{"compound": "gas-phase DI process e⁻ + Cr(CO)5(NH3) → 2e⁻ + Cr(CO)5⁺ + NH3", "method": "ωB97M-V//ωB97X-D3(BJ)", "remark": "not checked against measurements; far from the other functionals; the double hybrid and the other functionals disagree; a ground state's spin is unsure", "thermochemical threshold at 0 K [eV]": 8.59}
{"compound": "the gas-phase dissociative ionization e⁻ + Sc(NH2)(OiPr)2 → Sc(NH2)(OiPr) + OiPr⁺ (rearranged) + 2 e⁻", "method": "r2SCAN-D4//ωB97X-D3(BJ)", "remark": "not checked against measurements", "thermochemical threshold at 0 K [eV]": 10.58}
{"compound": "the gas-phase dissociative ionization e⁻ + Ta(NtBu)F → Ta(NtBu)⁺ + F + 2 e⁻", "method": "CCSD(T)//ωB97X-D3(BJ)", "remark": "not checked against measurements; a ground state's spin is unsure", "thermochemical threshold at 0 K [eV]": 13.06}
{"compound": "gas-phase dissociative electron attachment e⁻ + In(iPr)2 → In(iPr)⁻ + iPr", "method": "CCSD(T)//ωB97X-D3(BJ)", "remark": "not checked against measurements", "thermochemical threshold at 0 K [eV]": 0.51}
{"compound": "gas-phase dissociative ionization e⁻ + NbO(OH)(OiPr)2 → NbO(OiPr)2⁺ + OH + 2 e⁻", "method": "ωB97M-V//ωB97X-D3(BJ)", "remark": "not checked against measurements", "thermochemical threshold at 0 K [eV]": 11.99}
{"compound": "gas-phase dissociative electron attachment e⁻ + As(SMe)3 → As(SMe)2⁻ + SMe", "method": "r2SCAN-D4//ωB97X-D3(BJ)", "remark": "not checked against measurements", "thermochemical threshold at 0 K [eV]": 0.68}
{"compound": "gas-phase ion-pair formation e⁻ + CrO2(NMe2)2 → CrO2(NMe2)⁻ + NMe2⁺ (rearranged) + e⁻", "method": "B2GP-PLYP-D3(BJ)//ωB97X-D3(BJ)", "remark": "not checked against measurements; the double hybrid and the other functionals disagree", "thermochemical threshold at 0 K [eV]": 7.93}
{"compound": "the gas-phase dissociative electron attachment e⁻ + SbCl2(OSiMe3) → SbCl2 + OSiMe3⁻", "method": "B2GP-PLYP-D3(BJ)//ωB97X-D3(BJ)", "remark": "not checked against measurements", "thermochemical threshold at 0 K [eV]": 1.01}
{"compound": "the gas-phase dissociative electron attachment e⁻ + NiMe2(tmeda) → NiMe(tmeda) + CH3⁻", "system": "tmeda: tetramethylethylenediamine", "method": "PBE0-D3(BJ)//ωB97X-D3(BJ)", "remark": "not checked against measurements", "thermochemical threshold at 0 K [eV]": 1.90}
{"compound": "gas-phase dissociative electron attachment e⁻ + CoEt(CO)4 → Co(CO)4 + C2H5⁻", "method": "B2GP-PLYP-D3(BJ)//ωB97X-D3(BJ)", "remark": "not checked against measurements; the double hybrid and the other functionals disagree; spin-contaminated", "thermochemical threshold at 0 K [eV]": 3.22}
{"compound": "gas-phase dissociative electron attachment e⁻ + SiEt(OMe)3 → SiEt(OMe)2 + OCH3⁻", "method": "CCSD(T)//ωB97X-D3(BJ)", "remark": "not checked against measurements", "thermochemical threshold at 0 K [eV]": 3.79}
{"compound": "gas-phase dissociative electron attachment e⁻ + MoCl(NCMe)2 → Mo(NCMe)2⁻ + Cl", "system": "NCMe: acetonitrile", "method": "CCSD(T)//ωB97X-D3(BJ)", "remark": "not checked against measurements; some of this molecule's thresholds have a large triples correction", "thermochemical threshold at 0 K [eV]": 3.41}
{"compound": "LaCl2⁻ + t-Bu channel of dissociative electron attachment to gas-phase La(tBu)Cl2", "method": "CCSD(T)//ωB97X-D3(BJ)", "remark": "not checked against measurements", "thermochemical threshold at 0 K [eV]": 1.14}
{"compound": "gas-phase dissociative ionization e⁻ + Cu(Me-amd)2 → Cu(Me-amd) + Me-amd⁺ (rearranged) + 2 e⁻", "system": "Me-amd: N,N'-dimethylacetamidinato", "method": "r2SCAN-D4//ωB97X-D3(BJ)", "remark": "not checked against measurements", "thermochemical threshold at 0 K [eV]": 11.33}
{"compound": "the gas-phase dissociative ionization e⁻ + Bi(NMe2)3 → Bi(NMe2)2 + NMe2⁺ (rearranged) + 2 e⁻", "method": "r2SCAN-D4//ωB97X-D3(BJ)", "remark": "not checked against measurements", "thermochemical threshold at 0 K [eV]": 7.71}
{"compound": "gas-phase dissociative electron attachment e⁻ + LaCl2(OiPr) → LaCl(OiPr) + Cl⁻", "method": "CCSD(T)//ωB97X-D3(BJ)", "remark": "not checked against measurements", "thermochemical threshold at 0 K [eV]": 1.72}
{"compound": "gas-phase ion-pair formation e⁻ + SnCl3(NMe2) → SnCl3⁻ + NMe2⁺ (rearranged) + e⁻", "method": "r2SCAN-D4//ωB97X-D3(BJ)", "remark": "not checked against measurements", "thermochemical threshold at 0 K [eV]": 4.19}
{"compound": "gas-phase dissociative ionization e⁻ + Y(NH2)(OEt)2 → Y(NH2)(OEt) + OEt⁺ (rearranged) + 2 e⁻", "method": "ωB97M-V//ωB97X-D3(BJ)", "remark": "not checked against measurements", "thermochemical threshold at 0 K [eV]": 11.10}
{"compound": "gas-phase ion-pair formation e⁻ + Zr(OMe)4(OMe2) → Zr(OMe)3(OMe2)⁺ + OCH3⁻ + e⁻", "method": "r2SCAN-D4//ωB97X-D3(BJ)", "remark": "not checked against measurements", "thermochemical threshold at 0 K [eV]": 7.50}
{"compound": "gas-phase DEA reaction TeCl(NiPr2) + e⁻ → Te(NiPr2)⁻ + Cl", "method": "ωB97M-V//ωB97X-D3(BJ)", "remark": "not checked against measurements", "thermochemical threshold at 0 K [eV]": 1.22}
{"compound": "gas-phase dissociative ionization e⁻ + GaCl2(iPr-amd) → GaCl(iPr-amd) + Cl⁺ + 2 e⁻", "system": "iPr-amd: N,N'-diisopropylacetamidinato", "method": "r2SCAN-D4//ωB97X-D3(BJ)", "remark": "not checked against measurements", "thermochemical threshold at 0 K [eV]": 17.52}
{"compound": "gas-phase dissociative ionization e⁻ + MnCp(CO)(SMe2) → MnCp(SMe2)⁺ + CO + 2 e⁻", "method": "B2GP-PLYP-D3(BJ)//ωB97X-D3(BJ)", "remark": "not checked against measurements; spin-contaminated", "thermochemical threshold at 0 K [eV]": 5.67}
{"compound": "the gas-phase ion-pair formation e⁻ + Ti(NH2)3(NMe2) → Ti(NH2)3⁻ + NMe2⁺ (rearranged) + e⁻", "method": "CCSD(T)//ωB97X-D3(BJ)", "remark": "not checked against measurements; a ground state's spin is unsure", "thermochemical threshold at 0 K [eV]": 9.27}
{"compound": "gas-phase dissociative electron attachment e⁻ + PtMe3(NH2) → PtMe2(NH2) + CH3⁻", "method": "r2SCAN-D4//ωB97X-D3(BJ)", "remark": "not checked against measurements", "thermochemical threshold at 0 K [eV]": 1.96}